r²SCAN+rVV10 gives As₅₀Ga₁₇Te₃₃ glass (remark: a learned potential made the glass) a mass density ρ_m of 5.18 g/cm³.
r²SCAN+rVV10 predicts that 60.8HfO₂–13.9Nb₂O₅–12.7La₂O₃–12.7TiO₂ glass (mol%) (remark: a learned potential made the glass) has a mass density ρ_m of 7.20 g/cm³.
a learned potential gives Si₀.₈₈Y₀.₁₂O₁.₅₅₉N₀.₂₅₄ glass a dens. of 2.680 g/cm³, an atomic number density ρ_0 of 71.053 atoms/nm³ and a coordination number averaged over all cations of 4.237.
r²SCAN+rVV10 predicts that Ge₃₅S₃₅Te₃₀ glass (remark: a learned potential made the glass) has a mass density ρ_m of 4.19 g/cm³.
r²SCAN+rVV10 gives 83.5In₂O₃–16.5SiO₂ glass (mol%) (remark: a learned potential made the glass) a mass density ρ_m of 6.52 g/cm³.
r2SCAN meta-GGA predicts that Ni₅₂B₄₀P₈ glass (remark: a learned potential made the glass) has a mass density ρ_m of 6.82 g/cm³.
a learned potential predicts that 26.6Al₂O₃–53.2SrO–20.3SiO₂ glass (mol%) has a dens. of 3.529 g/cm³, an atomic number density ρ_0 of 67.548 atoms/nm³ and a coordination number averaged over all cations of 5.207.
r2SCAN meta-GGA predicts that glassy Fe₅₇Nb₁₇B₁₅W₁₁ (remark: a learned potential made the glass) has a dens. of 9.330 g/cm³, an average number of nearest neighbors per atom of 12.22, an average distance between bonded atoms of 2.604 Å and a per-atom formation energy of 0.103 eV per atom.
r²SCAN+rVV10 gives Ga₂₀S₄₄Se₃₆ glass (remark: a learned potential made the glass) a mass density ρ_m of 3.52 g/cm³.
r²SCAN+rVV10 predicts that 38.7Ga₂O₃–29.4In₂O₃–31.9SnO₂ glass (mol%) (remark: a learned potential made the glass) has a mass density ρ_m of 6.12 g/cm³.
r²SCAN+rVV10 gives amorphous Si52B48 oxynitride with 21% N (remark: a learned potential made the glass) a dens. of 2.098 g/cm³, a modulus of elasticity of 57.350 GPa, an average number of nearest neighbors per cation of 3.446, an average distance between bonded atoms of 1.546 Å and a per-atom formation energy of -2.315 eV per atom.
r²SCAN+rVV10 gives 57.1ZrO₂–28.6HfO₂–14.3Y₂O₃ glass (mol%) (remark: a learned potential made the glass) a mass density ρ_m of 6.46 g/cm³.